Crystal & Symmetry & Case & Method & Surface energy per unit area [J/m^2] \\
\hline
CsKTe(001) & #129 & - & r²SCAN+rVV10 & 0.20 \\
La3NS3 & Pnma & (100) surface & r2SCAN meta-GGA & 0.45 \\